Simulation summary

LAK on r2SCAN geometries predicts that an O atom (neighbours Ga at 1.85 Å (which has 4 O), Zn at 2.00 Å (4 O), In at 2.09 Å (6 O), Zn at 2.14 Å (5 O); 2.42 Å from the defect) at interstitial H (charge -1; as H on metal; nearest metals Zn at 1.6 Å, Zn at 1.7 Å, Ga at 2.5 Å, Ga at 2.8 Å and In at 3.5 Å) in a-InGaZnO$_4$ (remark: such values missed their lab check; a learned potential made the glass; usually not the lowest form at this charge; includes a lasting rearrangement of the glass) has a C_Q (e²qQ/h) of ¹⁷O of -2.25 MHz and an asymmetry parameter η of the electric field gradient tensor of 0.30. B2GP-PLYP-D3(BJ)//ωB97X-D3(BJ) predicts that the gas-phase dissociative ionization e⁻ + WO2(OMe) → WO2 + OCH3⁺ (rearranged) + 2 e⁻ (remark: not checked against measurements) has a reaction threshold energy from thermochemistry at 0 K of 12.15 eV. DFT-r2SCAN gives the nearest metal to an H on metal at an O vacancy holding one H (charge +1) in amorphous In-Ga-Zn oxide (In:Ga:Zn = 1:1:4) (remark: such values missed their lab check; a learned potential made the glass; some sites include a lasting rearrangement of the glass) an arithmetic mean of the unsigned ⁶⁷Zn quadrupole couplings C_Q (eQV_zz/h) at 6 such zinc sites of 18.8 MHz, an unsigned ⁶⁷Zn QCC (C_Q), min. over 6 Zn sites of 5.8 MHz, a max abs(C_Q) of ⁶⁷Zn over 6 sites where the atom is Zn of 35.2 MHz, a 1σ width of the distribution of zinc-67 quadrupolar coupling (C_Q) magnitudes over 6 Zn sites of 9.9 MHz, an average absolute value of e²qQ/h (C_Q) for ⁷¹Ga at 5 such sites occupied by gallium of 20.8 MHz and a minimum magnitude of C_Q(⁷¹Ga) over 5 such Ga sites of 10.0 MHz. DFT-PBEsol predicts that orthorhombic antipolar ZrO$_2$ (space group No. 61, Pbca) containing tin on 3.12% of its cation sites (stress-free, Zr$_{31}$SnO$_{64}$ SQS supercell, one configuration) (remark: not checked against measurements) has a calculated electronic band gap (counting any defect levels) of 3.64 eV. HSE06 ΔSCF on r2SCAN+rVV10 geometries predicts that a C atom (in C9H21HfO3; bonded to 3 H and C; one of 6 alike) of the adsorbed product of the step O-H* + Hf(OiPr)4 → O-Hf(OiPr)3* + iPrOH on monoclinic HfO$_2$($\bar{1}$11) hydroxylated to 2.3 bridged and 2.3 terminal OH groups/nm² (surface concentration Γ = 0.76 nm⁻²) (remark: its lab check passed, but had no case like this; the product may have lower forms) has a C 1s BE (vs. E$_{vac}$ of the adsorbate-free surface, one-point calibration to experiment) of 289.94 eV. RPBE//rev-vdW-DF2 predicts that CH$_3$C(C)CC(CH$_3$)CHO* on Ru(10$\bar{1}$1) (remark: the same calculation in rev-vdW-DF2 missed its lab check) has a formation energy taking CH$_4$(g), H$_2$O(g) and H$_2$(g) as reference states of 7.76 eV. r2SCAN+rVV10 gives adsorbed C$_2$H$_4$ on clean RuAl(110) (adsorbed without dissociation, 1.00/nm²) a Q$_{Bader}$(adsorbate), net of -0.46 e and a ΔΦ of -0.36 eV. detailed balance with unit sticking on optB88-vdW//rev-vdW-DF2 predicts that atomic Cl adsorbed on Si-terminated PtSi(011) (axes b < a < c) (remark: the same calculation in rev-vdW-DF2 missed its lab check on binding energies) has a log10 k$_{des}$(200 °C) in s⁻¹ of -25.7, a log10 k$_{des}$(300 °C) in s⁻¹ of -18.8 and a log10 k$_{des}$(400 °C) in s⁻¹ of -13.9. r2SCAN+rVV10 gives the reaction Si-O + H2 → Si-H + H-O of one molecule with one Si-O bond in SiO$_2$ (amorphous) (at one 1.64 Å bond picked for a low product, with the attacked Si bonded to 4 O, and the leaving O to 2 Si at an angle of 157° to the bond, before the molecule comes) (remark: a learned potential made the glass) an atoms-in-molecules (AIM) charge on the Si undergoing attack of 3.26 e and an AIM charge on the departing oxygen atom of -1.64 e. B2GP-PLYP-D3(BJ)//ωB97X-D3(BJ) predicts that the gas-phase dissociation n-C4H10 → C2H5 + C2H5 (parent molecule: butane) (remark: not checked against measurements) has a 0 K bond dissociation energy of 3.58 eV. HSE06+rVV10 on r2SCAN+rVV10 geometries predicts that one Ir atom on free-standing monolayer h-BN with a single N vacancy (remark: the same calculation in r2SCAN+rVV10 missed its lab check) has an E$_b$ at the lowest-energy site, relative to the free atom (positive = bound) of 8.71 eV, an E$_{TS}$ (through-sheet penetration, free atom = 0) of -4.45 eV, an energy relative to an adatom on the pristine sheet at its deepest site of -7.81 eV and an energy change from an adatom on the pristine sheet to the transition state for crossing the sheet of -3.55 eV. HSE06-D3(BJ)//r2SCAN+rVV10 with a CCSD(T) cluster correction predicts that the reaction H2O(g) → OH* + H* (dissociative adsorption) at the two atoms of the upper terrace's last dimer (bare Si and bare Si) on Si(001)-(2×1) with SB steps having rebonded edges and H passivation away from the reaction site (4.73 nm² supercell) (remark: r2SCAN+rVV10 missed its lab check on barriers) has an activation barrier from the adsorbed state of 0.29 eV, an energy of the transition state above the separated reactants of -0.19 eV and an energy barrier of the reverse step of 2.37 eV. r2SCAN+rVV10//rev-vdW-DF2 predicts that the reaction Mo((CH3)3CN)2(N(CH3)2)* → Mo((CH3)3CN)(N(CH3)2)* + (CH3)3CN* on Mo(111) (remark: this method puts whole depositions too far uphill) has a reaction energy with each species adsorbed separately of -0.70 eV. optB88-vdW//rev-vdW-DF2 predicts that the dissociation of adsorbed SiH$_3$Cl into adsorbed SiH$_2$Cl and H on the Si-terminated (111) surface of C54-phase TiSi$_2$ with 8.8 preadsorbed Si atoms per nm² (supercell area of 1.36 nm²) (remark: not checked against measurements) has a reaction energy with each species adsorbed separately of -0.45 eV. PBEsol + Kubo-Greenwood gives antisite disorder in V3Si in Pm-3n (long-range order parameter 0.75, where 1 is ordered and 0 random, atoms at rest, averaged over directions) (remark: not checked against measurements) a residual resistivity ρ$_0$ of 107 μΩ cm. harmonic transition-state theory on optB88-vdW//rev-vdW-DF2 predicts that the SiH$_3$SiHSiH$_3$* fragmentation step giving SiH$_3$SiH* + SiH$_3$* on a CoSi$_2$(110) slab with an Co/Si mixed termination (remark: the same calculation in rev-vdW-DF2 missed its lab check on barriers; an adsorbate has partly split; the barrier may be far too high, as the path may not begin at the reactant's lowest pose; no saddle, as the path falls straight to the products) has a base-10 logarithm of the forward reaction rate constant in s⁻¹ at 200 °C of 7.5, a base-10 logarithm of the forward reaction rate constant in s⁻¹ at 300 °C of 8.6 and a base-10 logarithm of the forward reaction rate constant in s⁻¹ at 400 °C of 9.3. DFT (LDA) gives a bilayer of α-In2Se3 (fourfold side up) on α-In2Se3 (fourfold side down) in AbBcA AcBbA stacking (biaxially strained by +2%, stacking written from the bottom layer up, anion sites capitalized) (remark: not checked against measurements) an energy measured from that of the AbBcA BaCcB stacking sequence of 117.34 meV per unit cell and an interlayer gap Δz between the interfacial atomic planes of 3.732 Å. DFT-r2SCAN predicts that interstitial H near the interface of SiO2 on Si0.5Ge0.5(001) strained to Si (2.1 Å into the Si0.5Ge0.5 from interface 1, bonded to 2 Si at charge +1, bonded to 1 Si at charge -1, Fermi level at the VBM of Si0.5Ge0.5, against H2 molecules) (remark: one site in one model; not checked against measurements) has a formation energy of the defect with charge q = +1 of 1.13 eV. r2SCAN+rVV10 predicts that an unsupported slab model of β-Ga$_2$O$_3$(100) built from 6 cation layers of the C2/m crystal (planes indexed in a 12.2 × 3.0 × 5.8 Å lattice, (2×1) surface mesh, loading of 1 NH$_3$/35 Å² on each face) (remark: not checked against measurements) has a layer-resolved ECoN averaged over both slab faces, cation layer 1 from the surface of 4.7, a layer-resolved ECoN averaged over both slab faces, cation layer 2 from the surface of 4.9 and a layer-resolved ECoN averaged over both slab faces, cation layer 3 from the surface of 4.9. rev-vdW-DF2 gives N(CH$_3$)$_3$* on Ir(111) a ZPE change on adsorption of 0.07 eV, an adsorbate net charge from Bader charge analysis of 0.20 e, a change in work function due to adsorption of one adsorbate per 1.03 nm² of -1.34 eV and a maximum harmonic vibrational wavenumber of the adsorbate of 3000 cm⁻¹. r2SCAN+rVV10 on r2SCAN geometries predicts that an excess Ru atom in non-crystalline AlN (charge state 0, averaged over the lowest-energy site in each cell) (remark: not checked against measurements; a learned potential made the glass) has a solution energy relative to bulk Ru of 2.76 eV and a solution energy (atomic Ru reference) of -3.91 eV. r2SCAN+rVV10 gives a freestanding ZrO$_2$ membrane with (110) faces and 8 cation layers, derived from the polar oIII polymorph (Pca2_1) (c-axis polarization, substitution of 2 F for one O on both sides of the slab (2 per side, cell area 37 Å²)) (remark: not checked against measurements) a surface formation energy (mean of both faces, relative to the crystal and free HF and H2O at 0 K) of -0.39 J/m², an E$_{rel}$ w.r.t. bulk monoclinic P21/c, HF(g) and H$_2$O(g) at 0 K of -77.4 meV per cation, a parent-crystal ΔE vs. bulk monoclinic (P21/c) of 34.8 meV per cation, a surface reaction energy for HF on the bare film, per O swapped for 2 F with H$_2$O eliminated (negative if downhill) of -2.635 eV, an unsigned vacuum potential jump ΔV$_{vac}$ between opposite faces of 0.00 eV and an IE shift vs. bare film (from bulk E$_v$, avg. of both faces) of 3.38 eV. ωB97M-V//ωB97X-D3(BJ) predicts that the gas-phase reaction HfCpCl3 + Si(OH)(CH3)(OSiH3)2 → Hf(OSi(CH3)(OSiH3)2)Cl3 + CpH (second reactant: a molecular model of a silanol beside a methyl; surface modeled: a low-k organosilicate) (remark: not checked against measurements; another of the model's groups binds in the highest saddle, which may lie too low) has an activation enthalpy ΔH‡ at 298 K for the singlet pathway from isolated reactants of 49.0 kJ mol⁻¹. DFT-HSE06 predicts that polar orthorhombic (Pca21) HfO$_2$ with Gd on 6.25% of the cation sites and Nb on 6.25% of the cation sites (stress-free, Hf$_{28}$Gd$_2$Nb$_2$O$_{64}$ SQS supercell, one configuration) has a direction-averaged clamped-strain static permittivity of 22.5, a low-frequency dielectric constant along [100], the long axis, at constant strain of 19.5, a strain-clamped static dielectric constant ε$_{bb}$ of 24.6 and an ε$_{cc}$(0) at fixed strain, c being the polar axis of 23.3.